Simulation summary

We ran PBE+D3(BJ) on BiAlO3 (P3m1) and found that its atomic volume is 13.2 Å3/atom.
We ran DFT (PBEsol) on YSc2InN4 (I4/mmm) and found that its minimum optical phonon frequency ω_min at the Γ point (imaginary modes negative) is 106.3 cm-1.